First-principles data

With OFR2, we obtain for CoBe4 [I4/m] a calculated density of 3.87 g cm⁻³ and a density of states at the Fermi level of 0.26 per eV per atom.
Calculations on Al4SiC4 [P63mc] with vdW-DF-cx yield a calculated density of 3.00 g cm⁻³ and an energy relative to the most stable decomposition products of 49 meV per atom. Experiment gives it a density of 3.03 g/cm³ (hexagonal).
Calculations on Ho3InN [Pm-3m] with r2SCAN+rVV10 yield a calculated density of 9.68 g cm⁻³ and a density of states at the Fermi level of 0.36 per eV per atom.
Calculations on orthorhombic Pd₄GeSb [Pnma, #62] with r2SCAN yield a calculated density of 10.51 g cm⁻³, an energy relative to the most stable decomposition products of 13 meV per atom, a cohesive energy of 4.28 eV/atom and a density of states at the Fermi level of 0.31 per eV per atom.
With r2SCAN, we obtain for tetragonal Al₃ZnLa [I4mm, #107] a calculated density of 4.67 g cm⁻³, an energy relative to the most stable decomposition products of -17 meV per atom, a cohesive energy of 3.71 eV/atom and a density of states at the Fermi level of 0.28 per eV per atom.
With r2SCAN, we obtain for ScIrSb [Pnma] a calculated density of 10.24 g cm⁻³, an energy relative to the most stable decomposition products of 87 meV per atom, a cohesive energy of 5.45 eV/atom and a density of states at the Fermi level of 0.42 per eV per atom.
Calculations on tetragonal ZnSmAsO [P4/nmm, #129] with r2SCAN yield a calculated density of 7.11 g cm⁻³ and an energy relative to the most stable decomposition products of -72 meV per atom.
With r2SCAN, we obtain for monoclinic Nb₃InO₉ [P2₁, #4] a calculated density of 5.66 g cm⁻³, an energy relative to the most stable decomposition products of 58 meV per atom and a cohesive energy of 6.29 eV/atom.
With r2SCAN, we obtain for rhombohedral magnesium nitride chloride [R3̄m, #166] a calculated density of 2.92 g cm⁻³, an energy relative to the most stable decomposition products of 5 meV per atom and a cohesive energy of 3.76 eV/atom.
With r2SCAN+rVV10, we obtain for SbTe2Se6 [C2/m] a calculated density of 5.74 g cm⁻³, a cohesive energy of 2.72 eV/atom and a density of states at the Fermi level of 0.29 per eV per atom.
With r2SCAN+rVV10, we obtain for cubic Pt₃Ce₃Sb₄ [I4̄3d, #220] a calculated density of 10.58 g cm⁻³, an energy relative to the most stable decomposition products of -25 meV per atom and a cohesive energy of 5.42 eV/atom.
Calculations on tetragonal Sc₄SbTe₃ [I4/mmm, #139] with r2SCAN+rVV10 yield a calculated density of 5.65 g cm⁻³, an energy relative to the most stable decomposition products of 50 meV per atom, a cohesive energy of 4.67 eV/atom and a density of states at the Fermi level of 0.578 per eV per atom.